Computed values

[RPBE] CuRu2P2I2 (space group F-43m), uniaxial strain ∥ [111]: +0.5%: DOS within ~0.4 eV of EF = 0.436 states/eV per atom
[r2SCAN+rVV10] Nb2TaMoP4 (space group P-6m2): DOS within ~0.4 eV of EF = 0.315 states/eV per atom
[DFT (PBE)] HfTi2VO8 (space group Pmmm), shear strain of +5.4% between the [010] and [001] directions (remark: doubtful): DOS within ~0.4 eV of EF = 0.246 states/eV per atom, near-EF spin polarization = 94.71 %
[LDA (VWN)] α-AgF2 (space group Pbca), -3% uniaxial strain along [100]: DOS within ~0.4 eV of EF = 0.565 states/eV per atom
[DFT (PBEsol)] Co3NiSi8 (space group C2/m), (001)-plane biaxial strain: -1%: DOS within ~0.4 eV of EF = 0.261 states/eV per atom, energy difference ΔE with respect to the unstrained lattice = 2.393 meV atom⁻¹, ⟨σ∥⟩ (tension positive) = -2.967 GPa
[DFT (PBEsol)] Hf2ZrC3 (space group P2_1/m): DOS within ~0.4 eV of EF = 0.146 states/eV per atom, total energy with respect to the P2/m-ordered phase = -0.589 meV atom⁻¹
[DFT (PBE)] Ba2Ti2Fe2As4O (space group I4/mmm), (001)-plane biaxial strain: +3.6% (remark: doubtful): DOS within ~0.4 eV of EF = 0.760 states/eV per atom, energy difference ΔE with respect to the unstrained lattice = 28.03 meV atom⁻¹, ⟨σ∥⟩ (tension positive) = 6.124 GPa
[DFT (PBEsol)] TiNbCN (space group Cm): DOS within ~0.4 eV of EF = 0.341 states/eV per atom
[r2SCAN meta-GGA] ZrNbN2 (space group P3m1): DOS within ~0.4 eV of EF = 0.389 states/eV per atom
[DFT (PBEsol)] In4B4As3Sb5 (space group Pmm2): DOS within ~0.4 eV of EF = 0.202 states/eV per atom
[DFT (PBE)] ZrNbO4 (space group P2_1/m) (remark: doubtful): DOS within ~0.4 eV of EF = 0.546 states/eV per atom
[DFT-LDA] IrPtNi6Si8 (space group Pm): DOS within ~0.4 eV of EF = 0.278 states/eV per atom